fluorinated wurtzite ZnO(10-10), with 11.9 F per nm², surface Zn atom (bonded to 2 O and 2 F; 1.2 Å below the surface's top heavy atom; one of 4 alike) by r2SCAN on r2SCAN+rVV10 geometries (remark: the surface is metastable, as it has a lower form) => initial-state Bader charge of Zn (no core hole) 1.39 e, q_Bader(Zn) with the core hole (hole charge included) 1.99 e
bare amorphous InGaZnO4, surface Zn atom (bonded to 3 O, and to F of the adsorbate; 1.7 Å below the adsorbate-free surface's top heavy atom) beside intact adsorbed SiF4, coverage 0.86 per nm² by r2SCAN on r2SCAN+rVV10 geometries (remark: one small patch, and a learned potential made the glass) => initial-state Bader charge of Zn (no core hole) 1.32 e, q_Bader(Zn) with the core hole (hole charge included) 1.91 e